Simulation summary

Crystal  Space group  Case  Theory  Remark  Work function [eV]
RuCoNi2(11-20) slab  R-3m, no. 166  5.1-Å-thick slab  r2SCAN meta-GGA  doubtful  4.45
La3Au2Si4  C2/m  (110) surface, 7.9 Å film  v2-sregTM  -  3.26